formula  space group  system  theory  result  experimental value
MnFe3  P4/mmm, tetragonal  -  r2SCAN  volume 12.2 Å3/atom  -
half-Heusler TiPtGe  F-43m  -  PBEsol  formation energy from the elements -0.89 eV atom⁻¹  -
SCl4  I-43m  -  r2SCAN+D4  calculated VBM–CBM gap 2.76 eV  -
BaPt2Bi  P63/mmc, hexagonal  -  r2SCAN  formation energy from the elements -0.60 eV atom⁻¹  -
manganite (manganese oxyhydroxide)  -  -  r2SCAN+rVV10  modulus of elasticity in shear 73 GPa; Young modulus 181 GPa  -
Li3LuY2As4  R-3m  -  r2SCAN  formation energy from the elements -1.39 eV atom⁻¹  -
AlPO4 (aluminum phosphate)  I-4, tetragonal  -  r2SCAN  ρ_calc 2.20 g/cm3; atomization energy per atom 5.91 eV atom⁻¹  AlPO4 (hexagonal, P3121): density = 2.59 g/cm³ (298 K)
Cr5MnB4  P4/m, tetragonal  no spin  PBE  bulk modulus 303 GPa  -
HfMoO4(TeO3)  P-1, triclinic  -  HSE06  calculated VBM–CBM gap 4.86 eV  -
CsNb3O6  P-62m, hexagonal  -  r2SCAN  volume 17.2 Å3/atom  -
H2Si2O3 (hydrogen silsesquioxane)  P321, trigonal  -  PBE  calculated direct gap E_g^dir 6.90 eV  -
LiSc6Mg  P-6m2, hexagonal  -  PBE  calculated VBM–CBM gap 0.00 eV  -